Crystal, Case, Theory, Remark, "Shortest Hf–N distance between the molecule and an inhibitor (Hf in the molecule, N in the inhibitor) [Å]", Height of the precursor Hf atom above the topmost heavy atom of the undisturbed layer [Å], Bader charge of the adsorbate [e]
a-HfO2 with a surface OH coverage of 6.7 per nm², "tetrakis(dimethylamido)hafnium adsorbed on a full inhibitor layer of imidazole (bound by imidazole + OH* → C3H3N2* + H2O; 3.3 per nm²), supercell area of 1.19 nm²", r2SCAN+rVV10, one patch of a glass that a learned potential made, 2.50, -0.3, -0.01